According to r2SCAN+rVV10, the (0001) surface of Ti3Sb2S8 in R-3m has a work function Φ of 3.75 eV.
At the r2SCAN meta-GGA level, the (100) surface of Y2NiIr in P2_1/m (spin-paired calculation) shows a work function Φ of 2.79 eV.
At the r2SCAN meta-GGA level, the (011) surface of HoRuB2 in Pnma shows a work function Φ of 2.50 eV.
At the r2SCAN meta-GGA level, the (110) surface of L12 Fe3Al in Pm-3m shows a work function Φ of 4.17 eV.
According to r2SCAN meta-GGA, the (110) surface of Co3Rh in Fm-3m has a work function Φ of 4.87 eV.
At the r2SCAN meta-GGA level, the (11-20) surface of MnFe2Sb3 in P6_3/mcm shows a work function Φ of 4.37 eV.
At the r2SCAN meta-GGA level, the (10-11) surface of AgGaAl2 in R-3m shows a work function Φ of 4.27 eV.
According to r2SCAN meta-GGA, the (332) surface of Ti2Si in I4/mcm has a work function Φ of 4.16 eV.
At the r2SCAN+rVV10 level, the (11-20) surface of InPa2S6 in P-3 shows a work function Φ of 5.84 eV.
At the r2SCAN meta-GGA level, the (110) surface of Zr3O in Imma shows a work function Φ of 3.62 eV.
At the r2SCAN+rVV10 level, the (113) surface of Y2Rh3AuCd2 in P-4m2 shows a work function Φ of 3.82 eV.
According to r2SCAN meta-GGA, the (11-20) surface of Nb2Mn3Si in P6_3/mmc has a work function Φ of 4.01 eV.
According to r2SCAN meta-GGA, the (010) surface of TcRu3 in Pmmn has a work function Φ of 4.82 eV.
At the r2SCAN meta-GGA level, the (101) surface of CrTh2N4 in I4/mmm shows a work function Φ of 3.93 eV.
According to r2SCAN meta-GGA, the (110) surface of MoMnC in P2/m has a work function Φ of 3.90 eV.
At the r2SCAN meta-GGA level, the (111) surface of WOs in Pmma shows a work function Φ of 4.94 eV.